OFR2 gives Nb substituting for Au in β-Ti3Au [Pm-3n] (1 in 8) a density of states within about 0.4 eV of the Fermi energy of 1.230 states/eV per atom.

r2SCAN+SOC gives a neutral Ga vacancy (8-fold site) in Pd5CuGa6 [C2/m] (36-atom cell) (remark: doubtful: the average over energy may be far from the value at the Fermi level itself, and can even change the other way) a density of states within about 0.4 eV of the Fermi energy of 0.285 states/eV per atom.

HSE predicts that a neutral Nb vacancy (next to 3 Nb and 5 W) in Nb11W5 [Pm-3m] (32-atom cell) has a density of states within about 0.4 eV of the Fermi energy of 0.783 states/eV per atom.

HSE predicts that indium-site gallium in Pd$_2$InSb [P-6m2] (sublattice concentration 1/8) has a density of states within about 0.4 eV of the Fermi energy of 0.408 states/eV per atom.